Calculations on 2H-MoTe2 (P63/mmc) substitutionally doped with arsenic to 2.6×10²⁰ cm⁻³ (1% of the tellurium sites) (bulk layered crystal, periodic array of neutral dopants, at the undoped r2SCAN+rVV10 lattice, no spin-orbit coupling) with LAK on r²SCAN+rVV10 geometries (remark: not checked against measurements) yield a dopant-induced shift ΔE of the lowest-lying sublevel of the minority-spin valence-band edge of -0.190 eV, a host VBM character of the lowest VBM-derived minority-spin level of 23 %, an energy of the second-lowest minority-spin VBM-derived level relative to the undoped VBM of 0.106 eV and a spectral weight of the second-lowest VBM-derived level (minority spin) of 76 %.